1. CdSnO3 in R-3, at 10 GPa: GW (G₀W₀@r²SCAN) calculated E_g (direct) 3.301 eV [experimental value: CdSnO3 (ilmenite, R-3) at ambient pressure: band gap = 3.07 eV]
2. SrClI in C2/m: HSE06+D3(BJ) calculated E_g (direct) 5.524 eV, reciprocal of the direction-averaged inverse hole effective mass 1.647 mₑ